DFT results

[HSE06] tetragonal Ga3 In3 La2 Sc4 (#139): calculated band gap = 0.00 eV
[r2SCAN] Heusler TiCo2Al (Fm-3m), -1% uniaxial strain along [110]: calculated band gap = 0.00 eV
[r2SCAN] cubic Fe2 Mn1 Sn1 (#225) (remark: not the ground state): calculated band gap = 0.00 eV
[mBEEF] Hg2GeSiBi4 (I-4): calculated band gap = 0.00 eV